We ran r²SCAN on r²SCAN+rVV10 geometries on a slab model of the monoclinic HfO2 (-111) surface (P21/c, free-standing, 6 cation layers) (adsorbate-free, 2 Sc substituted for Hf and 1 O removed per 44 Å² cell, Sc one cation layer below the outermost) (remark: the same calculation in r2SCAN+rVV10 missed its lab check) and found that its segregation energy from the film's middle (negative if favorable) is -0.081 eV per Sc.